DFT results

At the PBEsol on r2SCAN+rVV10 geometries level, a substrate-free (01-11) slab of 6 cation planes cut from hexagonal La2O3 (space group P-3m1) (3 O removed per face with 2 F added for each, per 55 Å² cell, 2×1 periodicity, orientation indexed to a = 3.9 Å, b = 3.9 Å, c = 6.1 Å) (remark: not checked against measurements) shows a surface energy (mean of both faces, relative to the crystal and free HF and H2O at 0 K) of -1.5 J/m², an energy relative to the bulk hexagonal (P-3m1) phase and free HF and H2O at 0 K of -425.2 meV per cation, an energy change from the bare film (per O replaced by 2 F, taking up HF and giving off H2O, negative if favorable) of -2.521 eV and a magnitude of the difference between its faces' vacuum levels of 0.00 eV.

According to PBEsol, cubic Rh (3 2 0) [Fm-3m] (miscut from (110), without reconstruction) (remark: not checked against measurements) has a surface energy of 3.0 J/m².

According to LDA on r2SCAN+rVV10 geometries, a freestanding (10-10)-oriented α-Ga2O3 (corundum structure, R-3c) film 7 cation layers thick (indexing cell: 5.0 × 5.0 × 13.4 Å, adsorbates: none) (remark: not checked against measurements; it may have no barrier to the lower form; only metastable) has a surface energy (mean of both faces) of 1.9 J/m², an energy relative to the bulk β (C2/m) phase of 554.3 meV per cation and a magnitude of the difference between its faces' vacuum levels of 0.00 eV.

At the PBEsol on r2SCAN+rVV10 geometries level, a free-standing (010) slab of antipolar orthorhombic (Pbca) Hf0.5Zr0.5O2 with 6 cation layers (2 O replaced (2 F for each) per 51 Å² surface cell per side, layer-by-layer Hf/Zr ordering, indices of the 10.0 × 5.2 × 5.1 Å bulk cell) (remark: not checked against measurements) shows a surface energy (mean of both faces, relative to the crystal and free HF and H2O at 0 K) of 0.0 J/m², an energy relative to the bulk monoclinic (P21/c) phase and free HF and H2O at 0 K of 37.2 meV per cation, an energy of the crystal that it was cut from relative to the bulk monoclinic (P21/c) phase of 40.9 meV per cation and a magnitude of the difference between its faces' vacuum levels of 0.16 eV.